First-principles data

crystal & symmetry & functional & magnetic moment [μB per atom] \\
\hline
Gd$_{2}$NaCsS$_{4}$ & No. 166 & r2SCAN+rVV10 & 0.00 \\
CoZn$_{3}$S$_{4}$ & No. 215 & r2SCAN+rVV10 & 0.00 \\